r2SCAN+rVV10 predicts that the interface between Os (0001) and tungsten carbide-structured MoC (10−11) has a work of separation (WoS) of 4.54 J/m2, a min(W_sep, 2γ_metal) of 4.54 J/m2, a θ_c of 75.7 degrees and a metal–substrate distance of 2.17 Å.
r2SCAN+rVV10 predicts that a film of MgCu2 (110) (Fd-3m) on Ta (110) (Im-3m) has a work of interfacial separation of 3.53 J/m2, a shortest distance across the interface of 2.41 Å and a Φ(MgCu2) − Φ(Ta) of -0.883 eV.
r2SCAN+rVV10 gives R-3m PdCoO2(01-12) on Fm-3m LaMg3(110) a work of interfacial separation of 2.97 J/m2, a shortest distance across the interface of 1.91 Å and a Φ(PdCoO2) − Φ(LaMg3) of 1.38 eV.
r2SCAN+rVV10 gives a film of SrTiO3 (100) (Pm-3m) on CaTiO3 (010) (Pnma) a work of interfacial separation of 2.91 J/m2, a shortest distance across the interface of 1.93 Å and an interface dipole potential of 2.37 eV.
r2SCAN+rVV10 gives a film of SrCl2 (110) (Fm-3m) on SnO2 (110) (P4_2/mnm) a work of interfacial separation of 0.883 J/m2, a shortest distance across the interface of 2.40 Å and an interface dipole potential of -1.80 eV.
r2SCAN+rVV10 gives a film of TiB2 (10-12) (P6/mmm) on NiSb (10-11) (P6_3/mmc) a work of interfacial separation of 3.88 J/m2, a shortest distance across the interface of 2.00 Å and a Φ(TiB2) − Φ(NiSb) of -1.02 eV.
r2SCAN+rVV10 gives a film of BaF2 (110) (Fm-3m) on CuAlS2 (110) (I-42d) a work of interfacial separation of 0.652 J/m2, a shortest distance across the interface of 1.70 Å and an interface dipole potential of -1.74 eV.
r2SCAN+rVV10 gives Fm-3m LiCl(100) on Pnma Sr3SiO(010) a work of interfacial separation of 0.511 J/m2, a shortest distance across the interface of 1.80 Å and an interface dipole potential of -0.695 eV.
r2SCAN+rVV10 gives a film of CsCl (110) (Pm-3m) on BaSnO3 (110) (Pm-3m) a work of interfacial separation of 0.842 J/m2, a shortest distance across the interface of 2.90 Å and an interface dipole potential of -1.73 eV.
r2SCAN+rVV10 gives P-3m1 La2O3(01-11) on P-3m1 Ac2O3(01-11) a work of interfacial separation of 1.87 J/m2, a shortest distance across the interface of 2.37 Å and an interface dipole potential of 0.0541 eV.
r2SCAN+rVV10 predicts that a film of NiS (10-11) (R3m) on BeO (11-20) (P6_3mc) (remark: this method failed a lab check: work of separation) has a work of interfacial separation of 0.323 J/m2.
r2SCAN+rVV10 predicts that a film of In (101) (I4/mmm) on HfS2 (0001) (P-3m1) (remark: this method failed a lab check: work of separation) has a work of interfacial separation of 0.472 J/m2.